DFT results

Sc3TaN4 (P63/mmc) / r2SCAN / volume per atom: 11.0 Å^3/atom
GaAlN2 (Pmn21) / DD-r2SCANH with spin-orbit coupling / Eg^dir − Eg (DD-r2SCANH): 0.06 eV
MgAg7 (Fm-3m) / r2SCAN / net magnetization: 0.00 μB per atom
NiSc4N4 (I4/mmm) / r2SCAN / shear modulus of elasticity: 133 GPa / Young's modulus (Y): 327 GPa
Li3Zn2Sn4 (P63/mmc) / r2SCAN, Reuss's bound at 300 K / r2SCAN Reuss-averaged bulk modulus at room temperature: 42.4 GPa
(102) MoTc2Si surface (P4/mmm) / PBEsol / γ_surf: 2.74 J/m2
(130) CoFe2Te3 surface (Imm2) / r2SCAN (remark: may be polar) / γ_surf: 0.55 J/m2
CaAl3 (P63/mmc) / r2SCAN / crystallographic density Dx: 2.47 g/cc / energy above the convex hull of competing phases: 12 meV per atom / E_coh: 3.47 eV per atom / total DOS at the Fermi energy: 0.42 per eV per atom
Nd7Cu8O16 (I4/mmm) / r2SCAN, for the best-conducting or the mean polarisation / lowest plasmon energy ħω_p (highest-conductivity or averaged polarization): 1.83 eV
(121) Cu2HgSnTe4 surface (I-4) / r2SCAN+rVV10 / γ_surf: 0.49 J/m2
melilite-type K2CoV2O7 / r2SCAN+U / formation enthalpy: -2.26 eV per atom
Na3SnBi2 (Cmcm) / r2SCAN+rVV10 / volume per atom: 27.0 Å^3/atom
(110) Dy6ZnTiO12 surface (Cm) / r2SCAN (remark: may be polar) / γ_surf: 1.38 J/m2
OsB (P-6m2) / r2SCAN / net magnetization: 0.00 μB per atom
Nb2V4O9 (P-3c1) / r2SCANh / largest site-resolved magnetic moment: 2.10 μ_B / saturation magnetisation μ_0M_s: 0.00 T / energy of the lowest non-ferromagnetic order relative to the ferromagnetic state: -216 meV per magnetic atom
Ru2NbIn (P4/mmm) / r2SCAN+rVV10 / volume per atom: 16.0 Å^3/atom
TlY2Cu3O6 (C2/m), temperature: 300, grain: 50 / Boltzmann equation in the hybrid HSE06 / average κL at room temperature (HSE06, BTE): 11.06 W m-1 K-1 / smallest principal value of the HSE06 BTE lattice thermal conductivity tensor at room temperature: 8.13 W m-1 K-1 / κL anisotropy (max/min) at room temperature from the HSE06 phonon BTE: 2.00 / average phonon linewidth as a percentage of frequency at room temperature from a BTE calculation at the HSE06 level: 2.50 % / relative weight of the Wigner coherence term in κ_lat at room temperature (BTE with the HSE06 hybrid functional): 2.00 % / HSE06 mean lattice thermal conductivity κ_lat at room temperature including boundary scattering in 50 nm grains: 4.2 W m-1 K-1
Tl2Ba2Bi2Mg11F34 (P-1) / r2SCAN / crystallographic density Dx: 4.97 g/cc / energy above the convex hull of competing phases: 29 meV per atom / E_coh: 4.72 eV per atom
FeAuO2 (R-3m), temperature: 300, grain: 50 / Boltzmann equation in PET-OMat, on a structure that the potential relaxed and DFT didn't / orientationally averaged κph at room temperature from the BTE with MLIP force constants: 22.81 W m-1 K-1 / highest principal lattice thermal conductivity at room temperature from the Peierls–Boltzmann equation with a machine-learned force field: 35.18 W m-1 K-1 / lowest directional lattice thermal conductivity at room temperature from the Boltzmann transport equation with a machine-learning interatomic potential: 16.62 W m-1 K-1 / lattice thermal conductivity anisotropy ratio κ_max/κ_min at room temperature (BTE, machine-learned potential): 2.12 / directionally averaged lattice thermal conductivity κL of the isotopically pure crystal at room temperature from the phonon BTE with an ML potential: 22.85 W m-1 K-1 / avg. phonon linewidth/frequency (300 K, BTE, ML potential): 1.38 %
KAl2GeAs (P21/c) / r2SCAN+rVV10 / formation enthalpy: -0.45 eV per atom
LiPd2Be15 (P3m1) / r2SCAN / shear modulus of elasticity: 133 GPa / Young's modulus (Y): 297 GPa
SnTa2O6 (Cm) / r2SCAN / net magnetization: 0.00 μB per atom
NaYTiNbO6 (P21) / r2SCAN+rVV10, from the Fermi surface / directionally averaged Drude plasma energy: 1.50 eV
sulfur(IV) oxide (Aea2) / HSE06 / calculated Eg: 4.09 eV
K2HfTe2Cl (P63/mmc) / r2SCAN+rVV10 / K0: 37 GPa
LaAl2Si2 (P-3m1) / PBEsol / K0: 79 GPa
GaCrF6 (R-3) / r2SCAN+U / volume per atom: 11.6 Å^3/atom
MoF3 (R32) / r2SCAN+U / K0: 31 GPa
Mg4SiS6 (Cc) / Boltzmann equation in the hybrid HSE06 / relative weight of the Wigner coherence term in κ_lat at room temperature (BTE with the HSE06 hybrid functional): 26.35 % / lattice thermal conductivity anisotropy κ_max/κ_min at room temperature (HSE06): 1.2 / lowest principal lattice thermal conductivity κ_lat at room temperature with the HSE06 hybrid functional: 1.24 W m-1 K-1 / mean relative phonon linewidth at room temperature (HSE06): 2.9 % / average κL at room temperature (HSE06, BTE): 1.35 W m-1 K-1
coesite (silicon dioxide) / PBEsol / net magnetization: 0.00 μB per atom
(001) Cs5V2Se6 surface (C2/m) / PBEsol (remark: perhaps lowered by a distortion) / γ_surf: 0.14 J/m2
TiSi3C4 (P3m1) / Meep, on r2SCAN with the gap of HSE06 / zone efficiency of a planar lens at 532 nm: 76 %